Calculated properties

[PET-MAD (on structures that it relaxed, not DFT)] Pt9Au [C2/m], (31-1) surface: dissociative adsorption barrier of gas-phase H2O (MLIP, on MLIP-relaxed structures) = 0.49 eV, MLIP activation barrier Ea for dissociation of adsorbed H2O at MLIP-optimized geometries = 0.89 eV